Computed values

- wolframite-type NbO4Sc (P2/c, no. 13): DFT-r2SCAN (remark: doubtful) orientationally averaged effective hole mass (harmonic average) 2.645 m0